Computed values

Task: estimate the r2SCAN+rVV10 result for C38H20N4O2 (P-1).
Answer: mean Bader charge (C) 0.15 e, mean Bader charge (H) 0.07 e, mean Bader charge (O) -1.15 e and mean Bader charge (N) -1.25 e

Q: What does r2SCAN+U give for CuNi2(PO4)2 (P21/c)?
A: The mean Bader charge (Cu) is 1.29 e, the mean Bader charge (Ni) is 1.41 e, the mean Bader charge (P) is 3.87 e and the mean Bader charge (O) is -1.48 e.